{"formula": "monoclinic zirconium(IV) oxide", "case": "C_{O}, charge state +2, S = 1, O site with 3 Zr neighbors at 2.09 Å on average, approximate C1 symmetry", "xc": "PBEsol on HSE06 geometries", "remark": "this charge is never the stable one; the ground state is unsure", "N↑ − N↓ summed over all C atoms [electrons]": 1.10, "N↑ − N↓ summed over all O atoms [electrons]": 0.57, "N↑ − N↓ summed over all Zr atoms [electrons]": 0.33}
{"formula": "N(CH₃)₂ adsorbed on Al/Ni-terminated NiAl(110)", "case": "slab cell with a surface area of 0.94 nm²", "xc": "RPBE//rev-vdW-DF2", "remark": "not checked against measurements; the surface itself rearranges; at best metastable in rev-vdW-DF2; a forced packing, past saturation", "ΔE_f per adsorbate at θ = 7.5 nm⁻² (ref. CH₄(g), NH₃(g), H₂(g)) [eV]": 4.54}
{"formula": "W(NtBu)2(NMe2)2 adsorbed on hydroxylated monoclinic HfO2(-111), with 2.3 terminal OH and 2.3 bridging OH per nm²", "case": "molecularly adsorbed at 0.57 per nm²", "xc": "ωB97M-V//r²SCAN+rVV10", "remark": "not checked against measurements; at best metastable, as a reacted form is lower in r2SCAN+rVV10", "electronic adsorption energy ΔE_ads, exothermic negative [eV]": -2.34}
{"formula": "amorphous InGaZnO4", "case": "O atom (bonded to 1 In, 1 Ga and 2 Zn; 3.43 Å from the defect) at interstitial H (charge +1; as a hydroxyl; nearest metals Zn at 2.4 Å, Zn at 2.5 Å, Zn at 2.6 Å, In at 2.7 Å and Zn at 2.9 Å)", "xc": "r²SCAN", "remark": "such values missed their lab check; a learned potential made the glass; includes a lasting rearrangement of the glass", "nuclear quadrupole coupling constant C_Q of ¹⁷O [MHz]": 3.66, "quadrupolar asymmetry parameter η_Q": 0.82}
{"formula": "amorphous 10:1:1 indium-gallium-zinc oxide", "case": "O atom (bonded to 4 In; 2.89 Å from the defect) at an O vacancy holding one H (charge -1; as H on metal; the missing O was bonded to 4 In; nearest metals In at 2.2 Å, In at 2.2 Å, In at 2.2 Å, In at 2.3 Å and In at 3.6 Å)", "xc": "HSE06 on r²SCAN geometries", "remark": "such values missed their lab check; a learned potential made the glass; it may ionize in a larger cell; metals trap two of the electrons, and in HSE06 such forms are almost never as stable as charge +1", "nuclear quadrupole coupling constant C_Q of ¹⁷O [MHz]": -1.83}
{"formula": "gaseous SiF2Br⁻", "case": "singlet, anion of: bromodifluorosilyl radical", "xc": "ωB97X-D3(BJ)", "distance from central Si to ligand F [Å]": 1.659, "R_Si–Br [Å]": 2.451, "∠Br–Si–F [deg]": 96, "F–Si–F interatomic angle [deg]": 97}
{"formula": "gaseous Mo(CO)4(SMe2)⁻", "case": "doublet, anion of: tetracarbonyl(dimethyl sulfide)molybdenum", "xc": "ωB97X-D3(BJ)", "highest spin population of a single coordinated CO from Hirshfeld analysis": 0.27, "Hirshfeld spin population on the dimethyl sulfide ligand": 0.07}
{"formula": "cubic yttrium sesquioxide", "case": "Clᵢ", "xc": "HSE06", "remark": "a lower state may be missing; the guest may have taken a host atom's site; the host's gap may be too narrow; this method missed its lab check", "E(+1/-1) - E_VBM [eV]": 1.53, "E_CBM - E(+1/-1) [eV]": 4.12}
{"formula": "AlMe3 adsorbed on bare Re(0001)", "case": "coverage 0.95 per nm², intact", "xc": "r²SCAN+rVV10", "shortest interfacial Al-Re bond, adsorbate Al to substrate Re [Å]": 2.59, "shortest interfacial C-Re bond, adsorbate C to substrate Re [Å]": 2.45, "largest Al-C bond length change, adsorbed minus free molecule [Å]": 0.138, "largest C-H bond length change, adsorbed minus free molecule [Å]": 0.026}
{"formula": "initially bare CoSi2(111), ending in a Si-Co-Si trilayer, after adsorbing 12.8 H per nm²", "case": "1.10 nm² slab cell", "xc": "r²SCAN+rVV10", "φ [eV]": 4.75, "change in work function from the unmodified surface [eV]": -0.58}
{"formula": "dicobalt hexacarbonyl tert-butylacetylene adsorbed on bare Rh(111)", "case": "coverage 1.01 per nm², intact", "xc": "r²SCAN+rVV10", "remark": "at best metastable, as a reacted form is lower in r2SCAN+rVV10", "shortest interfacial O-Rh bond, adsorbate O to substrate Rh [Å]": 2.19, "shortest interfacial C-Rh bond, adsorbate C to substrate Rh [Å]": 1.93, "largest adsorption-induced change in Co-Co bond length [Å]": 0.203, "largest Co-C bond length change, adsorbed minus free molecule [Å]": 0.177, "largest C-O bond length change, adsorbed minus free molecule [Å]": 0.089}
{"formula": "beta-trisilicon tetranitride", "case": "Y_{Si}, total magnetization (μB): 1 for q = -2, 0 for q = -3, metastable minimum for q = -2", "xc": "HISS", "remark": "one charge is never the lowest (negative U); such values missed their lab check", "vertical photoionisation energy for electron release from charge state -3 [eV]": 3.08, "vertical PL energy, valence band hole captured by the defect at q = -3 [eV]": 3.55}